Q: What does r²SCAN+rVV10 give for the band of the C-C stretch of CH bonded to two C and Hf (mixed with the skeletal bend at Hf bonded to five C, two N and O; the lower in wavenumber of 2 such; one mode per cell) at the reacting site before the step O-H* + O-Hf(C5H5)(NMe2)2* → (O)2Hf(C5H5)(NMe2)* + HNMe2 (earlier: HfCp(NMe2)3 binds at O-H and loses NMe2 as HNMe2) on OH-terminated amorphous SiO2 (4.1 OH nm⁻²) (1.5 nm² cell) (remark: not checked against measurements; one small patch, and a learned potential made the glass)?
A: The IR intensity per cell with the field normal to the surface is 0.3 km/mol.

Task: estimate the rev-vdW-DF2 result for the band of the Si-Si stretch of SiH2 bonded to two Si (mixed with the motion of the slab's own bonds; the higher in wavenumber of 2 such; one mode per cell) at the reacting site before the step SiH2* → Si* + H2(g) (bridging the two atoms of one dimer (Si and Si)) on otherwise pristine 2×1-reconstructed silicon (001) surface (2.4 nm² cell) (remark: not checked against measurements).
Answer: IR intensity per cell with the field normal to the surface 0.1 km/mol